formula, symmetry, theory, result
monoclinic K2LaPaS4, "P2/m, #10", hybrid DFT (HSE06), calculated band gap Eg 0.0 eV
orthorhombic Ta5Rh, "Cmmm, #65", DFT (r2SCAN), shortest Ta–Rh bond length 2.76 Å; distance between nearest tantalum atoms 2.80 Å
monoclinic Ti2Te2O5F5, "P21/m, #11", hybrid DFT (HSE06), largest sphere-integrated Ti moment magnitude 0.66 μ_B
orthorhombic VCuZn, "Cmme, #67", DFT (r2SCAN), imaginary part of the interband dielectric function at 0.5 eV 71; imaginary part of the interband dielectric function at 0.75 eV 60; imaginary part of the interband dielectric function at 1 eV 52; imaginary part of the interband dielectric function at 1.25 eV 32; imaginary part of the interband dielectric function at 1.5 eV 24; imaginary part of the interband dielectric function at 2 eV 27